| Crystal | Space group | Case | Functional | Remark | Result |
|---|---|---|---|---|---|
| substrate-free HfO2 film with a thickness of 8 cation layers, cut parallel to the (011) plane of the polar Pca21 crystal | - | Ps ∥ c, surface O²⁻ count +1 on the positive face and −1 on the negative face per 37 Å² cell | r²SCAN on r²SCAN+rVV10 geometries | not checked against measurements; includes the effect of the field from its faces' net charge; the bare film is only metastable; it may have no barrier to the lower form; only metastable | formation energy per surface charge pair, referenced to the bare film (negative values are favorable) 0.095 eV |
| low quartz (SiO2) | - | Mg–S defect pair (MgSi–SO), charge +1, spin 1/2, about C1 symmetry, nucleus: Mg with 4 O at 1.84 to 2.16 Å, part of the defect, 3.45 Å from the atom with the most spin | r²SCAN on HSE06 geometries | this charge is never the stable one; the isotropic part lacks core polarization | isotropic hyperfine constant a(²⁵Mg) 0.71 MHz; anisotropic ²⁵Mg hyperfine coupling constant b (A∥ = a + 2b) -0.11 MHz |
| amorphous InGaZnO4 with a surface OH density of 6.9 nm⁻² | - | loss peak (mostly the O-H stretch of weakly hydrogen-bonded OH bonded to two Zn; the lower in wavenumber of 2 such) in the infrared difference spectrum (after less before, reacting groups only, field normal to the surface, 20 cm-1 line width) of the step O-MoO2Cl* + H2O → O-MoO2(OH)* + HCl (earlier: MoO2Cl2 binds at O-H and loses Cl as HCl), 1.2 nm² per periodic cell | r²SCAN+rVV10 | such values missed their lab check in r2SCAN+rVV10; one small patch, and a learned potential made the glass; the product may have lower forms | wave number (harmonic) 3688 1/cm |
| OsAl | Pm-3m, cubic | isolated [100] wire in vacuum, 1.47 nm in diameter,, modeled as a periodic Al19Os19 cell of 38 atoms | RPBE on rescaled r²SCAN geometries | not checked against measurements | energy per atom relative to the bulk crystal at 0 K 0.575 eV per atom; effective surface energy γ_eff at 0 K (excess energy per nominal area) 2.46 J m⁻² |
| F diffusion along the Σ5 (001) twist grain boundary in bcc Mo | - | - | PBEsol | the same calculation in r2SCAN missed its lab check | activation energy for migration of interstitial F along [310] 0.63 eV; activation energy for migration of interstitial F along [-130] 0.63 eV |
| C | Fd-3m | Pd on C's site, charge 0, spin 1, about C3v symmetry | r²SCAN on HSE06 geometries | - | net spin magnetization summed over all C sites 1.51 electrons; net spin magnetization summed over all Pd sites 0.49 electrons |
| 4H-SiC | P63mc, hexagonal | substitutional Be impurity at the Si site (BeSi), 4H polytype, charge 0, spin 1, on the hexagonal site of Si, about Cs symmetry, nucleus: Si with 4 C at 1.87 to 1.90 Å, 1.87 Å from the atom with the most spin, mean of 2 alike, the higher in isotropic coupling's size of 2 such | DD-PBE0 on HSE06 geometries | the isotropic part lacks core polarization | Fermi-contact hyperfine coupling a for silicon-29 11.2 MHz; ²⁹Si dipolar hyperfine coupling T (A∥ = a_iso + 2T) -0.95 MHz |
| elementary step C2H2* → CHC* + H* on the Al/Cu-terminated θ-CuAl2(101) surface | - | - | harmonic transition-state theory on optB88-vdW//rev-vdW-DF2 | the same calculation in rev-vdW-DF2 missed its lab check on barriers | log10(kf/s⁻¹) at 200 °C -3.9; log10(kf/s⁻¹) at 300 °C -0.8; log10(kf/s⁻¹) at 400 °C 1.3; log10 of the reverse rate constant in s⁻¹ at 300 °C, per site at unit coverages 4.3; log10 of the reactive uptake coefficient per gas-surface collision at T = 300 °C -0.7 |